When Ag1 Cu8 Pt3 (space group #47) is calculated with r²SCAN+rVV10, the average DOS within approximately ±0.4 eV of the Fermi level is 0.414 states/eV per atom.
When a S-on-Cl substitution (S_Cl) (site 2 of 2) in Au1 Cl2 I1 Rb4 (space group #10) (sublattice concentration 1/8) is calculated with N12 (remark: doubtful: it includes the strain energy of another functional's geometry), the substitution energy is 3.41 eV.
When aluminium monotelluride (space group #225) is calculated with PET-OMat-S (machine-learned potential), the arithmetic mean of the Voigt and Reuss shear moduli is 28.63 GPa, the Hill-averaged Young's modulus is 72.69 GPa, the c11 is 93.73 GPa, the c12 is 31.90 GPa, the c44 is 27.21 GPa and the Poisson's ratio from the Hill-averaged bulk and shear moduli is 0.269.
When a Sn-on-Si substitution (Sn_Si) (site 3 of 3) in Ga1 Ir3 Si4 Y2 (space group #21) (sublattice concentration 1/12) is calculated with HSE06, the average DOS within approximately ±0.4 eV of the Fermi level is 0.358 states/eV per atom.
We ran rSCAN on a Ni-on-Al substitution (Ni_Al) in purple plague (gold dialuminide) (sublattice concentration 1/16) and found that its average DOS within approximately ±0.4 eV of the Fermi level is 0.363 states/eV per atom.
We ran AM05 on a N-on-S substitution (N_S) in Cu2 Mg1 S2 Se2 Si1 (space group #5) (sublattice concentration 1/8) and found that its computed largest Eg near the Fermi energy is 1.326 eV and its computed energy gap between occupied and unoccupied states is 0.000 eV.
When a neutral Ag vacancy (V_Ag) in Ag2 Au3 (space group #83) (30-atom supercell) is calculated with OFR2, the average DOS within approximately ±0.4 eV of the Fermi level is 0.265 states/eV per atom.
When the (010) facet of Cd1 S3 Te1 Zn3 (space group #8) (9.9 Å thick) is calculated with BEEF-vdW, the ionisation energy is 5.76 eV.
When the (112̄0) facet of Co4 Ir3 Rh1 (space group #160) (6.6 Å thick) is calculated with LDA (remark: doubtful: it includes the strain energy of another functional's geometry), the surface energy σ is 3.36 J m-2.
When Sc1 Zn3 Zr2 (space group #123) is calculated with SG4, the average DOS within approximately ±0.2 eV of the Fermi level is 0.783 states/eV per atom.
We ran r2SCAN on Ge1 Si2 Y6 Zn3 (space group #12) and found that its formation enthalpy is -0.55 eV per atom.
When Rb substituting for Ba (12-fold site) in Ba2CaAu (space group R3m) (25% Rb) is calculated with r²SCAN+SOC, the average DOS within approximately ±0.4 eV of the Fermi level is 0.913 states/eV per atom.